Relaxed structures from a DFT study of the Ga vacancy at the Ga core of the perfect 60° dislocation in GaAs (F-43m)

They can include metastable forms and reference structures, such as a clean host or a free molecule. Learned potentials proposed many of the starting structures, and made any amorphous part.

The defect in the dipole's cell (As288Ga287, charge -3), relaxed in r2SCAN:
575
Lattice="18.9511 -19.7375 -0.8986 22.6495 19.7375 0.508 0 0 16.0337" pbc="T T T"
As 24.903 -0.398 -0.189
Ga 27.187 0.469 -0.073
As 23.027 -3.695 0.006
Ga 18.338 -2.877 -0.001
Ga 25.335 -2.842 0.023
Ga 23.186 -6.157 0.136
As 16.1 -3.751 0.085
As 20.641 -16.86 0.203
Ga 23.022 -16.025 0.202
As 23.189 -13.559 0.229
Ga 25.555 -12.764 0.249
As 25.606 -10.275 0.224
Ga 20.929 -9.445 0.216
As 20.877 -6.985 0.157
As 27.953 -6.919 0.202
Ga 16.264 -6.191 0.22
As 30.297 -3.441 0.209
Ga 16.118 -16.031 0.263
As 16.274 -13.576 0.319
Ga 18.579 -12.736 0.258
As 18.623 -10.28 0.26
Ga 27.952 -9.433 0.269
Ga 30.289 -5.978 0.281
Ga 14.059 -9.483 0.38
As 14.008 -7.06 0.386
Ga 11.641 -3.017 0.416
As 11.135 -0.643 0.387
As 11.776 -10.298 0.505
Ga 32.801 -2.789 0.506
Ga 9.47 -6.369 0.62
As 7.158 -7.05 0.726
As 9.467 -3.987 0.746
As 40.419 -0.436 0.661
As 33.452 -0.341 0.679
Ga 35.898 0.456 0.687
As 36.452 2.878 0.83
Ga 5.162 -2.856 0.879
Ga 32.002 3.934 0.924
Ga 34.419 7.029 0.947
Ga 1.188 0.443 1.046
As 32.112 6.333 1.047
As 5.702 -0.441 1.071
Ga 8.127 0.334 1.07
As 8.82 2.742 1.135
As 29.933 2.777 1.062
Ga 27.57 7.072 1.248
Ga 29.809 10.279 1.163
Ga 11.362 3.451 1.283
As 11.318 6.002 1.255
Ga 13.653 6.926 1.34
As 13.658 9.446 1.28
As 27.52 9.495 1.265
Ga 25.327 13.587 1.343
Ga 25.48 3.727 1.403
As 18.411 6.149 1.417
As 25.32 6.181 1.351
Ga 20.718 6.977 1.409
As 20.671 9.441 1.382
Ga 16.001 10.272 1.356
Ga 22.975 10.278 1.355
As 23.024 12.736 1.383
As 16.06 12.76 1.357
Ga 18.416 13.558 1.402
As 25.496 16.04 1.422
As 16.263 2.834 1.48
As 23.232 2.857 1.513
Ga 18.567 3.682 1.505
As 18.612 16.023 1.462
Ga 20.983 16.864 1.471
As 14.45 -0.54 1.556
Ga 16.683 0.387 1.679
Ga 23.648 0.412 1.749
As 21.38 -0.436 1.759
As 28.704 -0.146 1.851
As 19.522 -3.712 2.023
Ga 21.802 -2.877 1.983
As 26.615 -3.638 2.053
Ga 14.93 -2.926 2.073
Ga 28.904 -2.594 2.111
Ga 19.532 -16.022 2.215
Ga 22.039 -12.732 2.234
As 22.091 -10.267 2.221
Ga 24.423 -9.446 2.218
As 17.419 -7.01 2.223
As 24.391 -6.972 2.154
Ga 19.699 -6.166 2.154
Ga 26.717 -6.11 2.179
As 17.195 -16.881 2.252
As 19.707 -13.563 2.255
Ga 15.177 -12.726 2.337
As 29.119 -10.317 2.292
Ga 17.481 -9.456 2.269
As 31.469 -6.887 2.312
As 15.195 -10.291 2.369
Ga 12.864 -6.267 2.408
As 12.747 -3.854 2.398
Ga 10.628 -9.531 2.533
Ga 33.844 -6.123 2.456
As 34 -3.638 2.505
As 10.608 -7.13 2.595
Ga 36.43 -2.867 2.573
As 36.955 -0.431 2.678
Ga 39.341 0.422 2.673
Ga 32.943 0.809 2.733
Ga 6.07 -6.207 2.755
Ga 8.456 -3.093 2.794
Ga 35.447 3.803 2.85
As 6.154 -3.776 2.857
As 33.111 3.179 2.946
As 35.531 6.223 2.935
As 2.264 -0.415 3.043
Ga 28.833 3.765 3.009
As 9.044 -0.727 3.097
Ga 4.643 0.438 3.074
As 5.202 2.863 3.101
Ga 7.651 3.62 3.137
Ga 30.97 7.092 3.07
As 30.958 9.499 3.14
As 7.761 6.111 3.159
As 28.727 6.211 3.194
Ga 10.142 6.894 3.238
As 12.68 2.706 3.322
As 24.114 9.452 3.35
Ga 12.487 10.326 3.265
Ga 26.394 10.305 3.281
As 26.422 12.742 3.332
Ga 13.151 0.24 3.442
As 26.626 2.883 3.4
Ga 14.996 3.636 3.443
As 14.882 6.12 3.367
As 21.889 6.156 3.417
Ga 17.21 6.964 3.408
Ga 24.171 6.998 3.356
As 17.181 9.442 3.368
Ga 19.508 10.262 3.386
As 19.568 12.728 3.402
Ga 21.895 13.564 3.398
Ga 24.424 16.89 3.442
As 19.78 2.856 3.532
Ga 22.058 3.696 3.496
As 22.09 16.023 3.463
Ga 27.148 0.444 3.606
As 17.907 -0.443 3.729
Ga 20.172 0.409 3.721
As 24.88 -0.421 3.778
As 23.018 -3.704 4.015
Ga 18.338 -2.877 4.006
Ga 25.325 -2.86 4.006
Ga 23.183 -6.164 4.142
As 16.099 -3.751 4.094
As 20.642 -16.86 4.21
Ga 23.022 -16.025 4.209
As 23.189 -13.559 4.237
As 25.606 -10.274 4.231
Ga 20.926 -9.448 4.224
As 20.874 -6.989 4.165
As 27.954 -6.918 4.206
Ga 16.265 -6.191 4.228
As 30.307 -3.44 4.168
Ga 16.113 -16.03 4.266
As 16.271 -13.576 4.327
Ga 25.554 -12.763 4.257
Ga 18.577 -12.738 4.267
As 18.621 -10.282 4.268
Ga 27.952 -9.431 4.277
Ga 30.293 -5.975 4.285
Ga 14.062 -9.48 4.389
As 14.008 -7.058 4.395
Ga 11.64 -3.02 4.423
As 11.135 -0.646 4.395
As 11.779 -10.29 4.515
Ga 32.806 -2.777 4.494
Ga 9.469 -6.373 4.627
As 7.157 -7.057 4.732
As 40.42 -0.436 4.666
Ga 35.907 0.455 4.7
As 9.466 -3.991 4.754
As 33.456 -0.334 4.761
As 36.446 2.878 4.833
Ga 5.162 -2.856 4.887
Ga 34.432 7.041 4.966
As 5.702 -0.441 5.079
Ga 8.127 0.335 5.078
Ga 1.189 0.444 5.052
As 8.82 2.742 5.144
As 29.875 3.09 5.125
Ga 32.095 3.963 5.05
As 32.121 6.356 5.058
Ga 27.582 7.03 5.209
Ga 29.809 10.271 5.165
Ga 11.363 3.451 5.291
As 11.318 6.002 5.263
Ga 13.653 6.926 5.348
As 13.657 9.446 5.289
As 27.527 9.464 5.253
Ga 25.48 3.721 5.388
As 18.411 6.149 5.426
As 25.323 6.173 5.353
Ga 20.718 6.977 5.417
As 20.67 9.441 5.39
Ga 16 10.273 5.364
Ga 22.974 10.277 5.361
As 23.024 12.736 5.391
As 16.058 12.761 5.366
Ga 18.415 13.557 5.408
Ga 25.326 13.589 5.352
As 25.496 16.041 5.431
As 16.264 2.834 5.488
As 23.233 2.857 5.513
Ga 18.568 3.682 5.512
As 18.612 16.022 5.466
Ga 20.983 16.864 5.477
As 14.449 -0.539 5.565
Ga 16.682 0.388 5.687
Ga 23.655 0.416 5.731
As 21.387 -0.436 5.76
As 28.268 -0.369 5.783
As 19.521 -3.712 6.032
Ga 21.8 -2.878 5.99
As 26.609 -3.653 6.057
Ga 14.931 -2.925 6.082
Ga 28.96 -2.757 6.133
Ga 30.248 0.9 6.079
Ga 19.531 -16.022 6.221
Ga 22.039 -12.732 6.242
As 22.091 -10.267 6.229
Ga 24.424 -9.449 6.226
As 17.419 -7.01 6.232
As 24.389 -6.975 6.162
Ga 19.699 -6.166 6.162
Ga 26.718 -6.127 6.187
As 17.193 -16.88 6.256
As 19.707 -13.563 6.262
Ga 15.177 -12.727 6.348
As 29.119 -10.316 6.299
Ga 17.481 -9.456 6.278
As 31.471 -6.886 6.319
As 15.196 -10.292 6.378
Ga 12.866 -6.264 6.417
As 12.748 -3.851 6.407
Ga 10.633 -9.523 6.544
Ga 33.844 -6.116 6.465
As 33.998 -3.631 6.505
As 10.61 -7.124 6.604
Ga 36.429 -2.868 6.576
As 36.966 -0.436 6.684
Ga 39.344 0.423 6.678
Ga 6.07 -6.21 6.761
Ga 8.457 -3.094 6.801
Ga 32.533 0.744 6.824
As 6.154 -3.778 6.864
Ga 35.459 3.792 6.869
As 35.536 6.215 6.947
As 33.172 3.088 6.996
As 9.045 -0.727 7.105
As 2.263 -0.414 7.05
Ga 4.641 0.438 7.081
As 5.201 2.863 7.108
Ga 7.651 3.62 7.145
Ga 30.988 7.11 7.091
Ga 28.763 3.891 7.156
As 7.76 6.111 7.167
As 28.714 6.302 7.225
Ga 10.142 6.895 7.246
As 30.96 9.514 7.15
As 12.681 2.707 7.331
Ga 12.487 10.327 7.274
Ga 26.399 10.29 7.274
As 26.424 12.731 7.332
As 26.6 2.902 7.424
As 14.883 6.121 7.376
As 21.892 6.154 7.424
Ga 17.211 6.964 7.417
Ga 24.174 6.996 7.362
As 17.181 9.442 7.376
As 24.116 9.448 7.355
Ga 19.508 10.262 7.394
As 19.568 12.729 7.409
Ga 21.895 13.564 7.405
Ga 24.423 16.892 7.45
Ga 13.151 0.24 7.451
As 19.782 2.856 7.539
Ga 14.998 3.636 7.452
Ga 22.061 3.695 7.503
As 22.09 16.023 7.47
As 17.911 -0.443 7.736
Ga 20.177 0.409 7.726
Ga 27.06 0.485 7.742
As 24.83 -0.433 7.795
As 23.019 -3.706 8.022
Ga 18.339 -2.877 8.016
Ga 25.33 -2.87 8.021
As 16.1 -3.75 8.103
As 20.641 -16.86 8.217
Ga 23.021 -16.025 8.217
As 23.188 -13.559 8.245
As 25.606 -10.275 8.24
Ga 20.928 -9.448 8.232
As 20.874 -6.989 8.174
As 27.957 -6.92 8.217
Ga 16.266 -6.19 8.237
Ga 23.183 -6.167 8.151
As 30.336 -3.441 8.202
Ga 16.122 -16.032 8.278
As 16.276 -13.577 8.336
Ga 25.554 -12.764 8.266
Ga 18.579 -12.737 8.275
As 18.622 -10.281 8.276
Ga 27.953 -9.435 8.286
Ga 30.299 -5.985 8.298
Ga 14.065 -9.478 8.398
As 14.01 -7.056 8.403
Ga 11.641 -3.017 8.432
As 11.135 -0.643 8.406
As 11.782 -10.288 8.525
Ga 32.858 -2.745 8.518
Ga 9.47 -6.369 8.637
As 7.158 -7.051 8.741
As 40.42 -0.435 8.674
As 33.517 -0.323 8.749
Ga 35.91 0.447 8.701
As 9.467 -3.987 8.763
As 36.466 2.871 8.847
Ga 5.161 -2.856 8.894
Ga 32.125 3.969 9.028
Ga 34.437 7.042 8.975
As 5.7 -0.441 9.087
Ga 8.126 0.335 9.085
Ga 1.188 0.444 9.061
As 32.125 6.36 9.075
As 8.819 2.742 9.152
As 29.891 3.114 9.163
Ga 27.563 7.07 9.25
Ga 29.81 10.278 9.178
Ga 11.362 3.451 9.3
As 11.318 6.002 9.272
As 13.658 9.446 9.297
As 27.52 9.492 9.271
Ga 25.462 3.73 9.43
As 18.413 6.149 9.434
As 25.317 6.179 9.368
Ga 13.653 6.927 9.357
Ga 20.72 6.977 9.426
As 20.672 9.441 9.398
Ga 16 10.274 9.372
Ga 22.976 10.276 9.369
As 23.024 12.735 9.398
As 16.059 12.762 9.372
Ga 18.416 13.559 9.417
Ga 25.327 13.585 9.353
As 25.495 16.039 9.436
As 16.268 2.835 9.497
As 23.222 2.856 9.53
Ga 18.573 3.682 9.523
As 18.611 16.024 9.473
Ga 20.982 16.865 9.484
As 14.454 -0.537 9.574
Ga 16.688 0.389 9.697
As 21.375 -0.44 9.776
As 28.273 -0.354 9.816
Ga 23.636 0.416 9.764
As 19.523 -3.713 10.04
Ga 21.803 -2.88 10.001
As 26.607 -3.652 10.072
Ga 14.932 -2.923 10.091
Ga 28.954 -2.76 10.142
Ga 30.275 0.897 10.059
Ga 19.536 -16.022 10.231
As 22.093 -10.266 10.238
Ga 24.425 -9.448 10.235
As 17.42 -7.01 10.24
As 24.39 -6.974 10.172
Ga 19.7 -6.166 10.171
Ga 26.719 -6.129 10.198
As 17.203 -16.882 10.266
As 19.71 -13.562 10.271
Ga 22.04 -12.731 10.251
As 29.119 -10.317 10.309
Ga 17.482 -9.456 10.286
As 31.475 -6.887 10.331
Ga 15.178 -12.728 10.356
As 15.198 -10.292 10.386
Ga 12.867 -6.261 10.426
As 12.749 -3.849 10.415
Ga 33.85 -6.118 10.475
As 34.016 -3.637 10.524
Ga 10.634 -9.52 10.553
As 10.611 -7.121 10.613
Ga 36.441 -2.863 10.59
As 36.975 -0.432 10.692
Ga 39.346 0.421 10.69
Ga 6.069 -6.205 10.77
Ga 8.456 -3.091 10.81
Ga 32.568 0.725 10.788
As 6.153 -3.774 10.873
Ga 35.457 3.788 10.871
As 33.169 3.084 10.992
As 35.538 6.212 10.955
As 9.044 -0.726 11.113
As 2.26 -0.415 11.06
Ga 4.639 0.438 11.091
As 5.199 2.863 11.117
Ga 30.989 7.114 11.107
Ga 7.649 3.619 11.154
Ga 28.766 3.901 11.199
As 7.76 6.111 11.176
As 28.712 6.313 11.239
As 30.961 9.518 11.161
As 12.68 2.708 11.339
Ga 10.141 6.894 11.256
Ga 12.489 10.325 11.284
Ga 26.391 10.308 11.292
As 26.421 12.745 11.343
As 26.603 2.909 11.448
As 14.883 6.121 11.384
As 21.89 6.155 11.436
Ga 17.211 6.965 11.425
Ga 24.17 6.997 11.382
As 17.181 9.443 11.384
As 24.114 9.451 11.366
Ga 19.509 10.263 11.403
As 19.568 12.731 11.418
Ga 21.895 13.566 11.413
Ga 13.152 0.242 11.458
Ga 14.998 3.637 11.459
Ga 22.063 3.696 11.528
As 22.087 16.025 11.479
Ga 24.422 16.889 11.458
As 19.784 2.856 11.553
As 17.914 -0.441 11.749
Ga 20.182 0.41 11.749
As 24.838 -0.428 11.813
Ga 27.068 0.496 11.793
As 23.021 -3.703 12.034
Ga 18.341 -2.876 12.025
Ga 25.332 -2.866 12.042
As 16.102 -3.749 12.111
As 20.641 -16.86 12.229
Ga 23.021 -16.025 12.227
As 25.607 -10.274 12.25
Ga 20.928 -9.447 12.241
As 20.875 -6.987 12.183
As 27.957 -6.917 12.228
Ga 16.267 -6.189 12.245
Ga 23.185 -6.164 12.161
As 30.337 -3.435 12.208
Ga 16.123 -16.033 12.283
As 16.277 -13.578 12.344
As 23.189 -13.559 12.254
Ga 25.555 -12.764 12.275
Ga 18.579 -12.737 12.283
As 18.623 -10.281 12.285
Ga 27.954 -9.433 12.295
Ga 30.299 -5.981 12.306
Ga 14.065 -9.477 12.406
As 14.011 -7.055 12.412
Ga 11.641 -3.016 12.441
As 11.136 -0.642 12.411
As 11.783 -10.287 12.533
Ga 32.86 -2.74 12.522
Ga 9.47 -6.368 12.645
As 7.158 -7.047 12.749
As 40.416 -0.434 12.689
Ga 35.902 0.444 12.702
As 9.467 -3.986 12.771
As 33.507 -0.319 12.75
As 36.469 2.867 12.85
Ga 5.161 -2.856 12.904
Ga 32.121 3.961 13.024
Ga 34.434 7.043 12.979
As 5.7 -0.441 13.096
Ga 8.126 0.335 13.095
Ga 1.186 0.443 13.073
As 32.126 6.357 13.085
As 8.82 2.742 13.16
As 29.877 3.155 13.207
Ga 29.809 10.282 13.187
Ga 11.362 3.451 13.308
As 11.319 6.002 13.28
Ga 27.557 7.079 13.262
As 13.659 9.445 13.307
As 27.517 9.501 13.279
As 18.412 6.15 13.442
As 25.318 6.178 13.381
Ga 13.654 6.926 13.366
Ga 20.719 6.978 13.437
As 20.671 9.442 13.407
Ga 16.001 10.273 13.382
Ga 22.975 10.279 13.379
As 23.024 12.737 13.407
As 16.061 12.762 13.384
Ga 18.417 13.561 13.428
Ga 25.326 13.588 13.368
As 25.495 16.04 13.447
As 16.264 2.835 13.505
As 23.238 2.859 13.547
Ga 18.569 3.683 13.532
Ga 25.487 3.726 13.476
As 18.611 16.026 13.49
Ga 20.982 16.865 13.497
As 14.451 -0.538 13.581
Ga 16.684 0.389 13.705
As 21.398 -0.431 13.793
Ga 23.67 0.421 13.801
As 28.264 -0.339 13.867
As 19.525 -3.709 14.049
Ga 21.805 -2.874 14.013
As 26.614 -3.642 14.087
Ga 14.932 -2.923 14.099
Ga 19.532 -16.022 14.242
As 22.093 -10.265 14.247
Ga 24.425 -9.446 14.244
As 17.421 -7.008 14.249
As 24.391 -6.971 14.181
Ga 19.701 -6.163 14.18
Ga 26.719 -6.119 14.207
Ga 28.964 -2.74 14.153
Ga 30.231 0.954 14.15
As 17.195 -16.881 14.278
As 19.709 -13.562 14.28
Ga 22.04 -12.731 14.26
As 29.119 -10.317 14.318
Ga 17.483 -9.454 14.295
As 31.471 -6.885 14.341
Ga 15.179 -12.724 14.362
As 15.198 -10.29 14.394
Ga 12.868 -6.26 14.434
As 12.749 -3.849 14.423
Ga 33.845 -6.117 14.484
As 34 -3.633 14.538
Ga 10.636 -9.516 14.56
As 10.613 -7.119 14.621
Ga 36.428 -2.865 14.604
As 36.953 -0.43 14.706
Ga 39.338 0.423 14.705
Ga 6.069 -6.206 14.78
Ga 8.456 -3.092 14.819
Ga 32.541 0.758 14.761
As 6.153 -3.775 14.882
Ga 35.466 3.796 14.867
As 33.186 3.094 14.987
As 35.54 6.217 14.959
As 9.044 -0.727 15.122
As 2.263 -0.415 15.069
Ga 4.642 0.438 15.099
As 5.201 2.863 15.126
Ga 30.981 7.125 15.112
Ga 7.65 3.62 15.162
As 7.761 6.111 15.184
As 28.705 6.34 15.248
As 30.964 9.526 15.167
As 12.68 2.707 15.348
Ga 28.826 3.936 15.312
Ga 10.142 6.894 15.264
Ga 12.488 10.327 15.291
Ga 26.394 10.302 15.307
As 14.883 6.12 15.393
As 21.89 6.155 15.444
Ga 17.21 6.964 15.434
Ga 24.171 7.002 15.39
As 17.182 9.441 15.393
As 24.113 9.454 15.375
Ga 19.509 10.263 15.412
As 19.569 12.73 15.428
As 26.422 12.74 15.355
Ga 21.896 13.565 15.423
Ga 13.151 0.241 15.467
As 26.654 2.895 15.464
Ga 14.996 3.636 15.468
Ga 22.059 3.695 15.533
As 22.09 16.023 15.489
Ga 24.423 16.89 15.468
As 19.78 2.857 15.559
As 17.909 -0.443 15.754
Ga 20.175 0.41 15.751
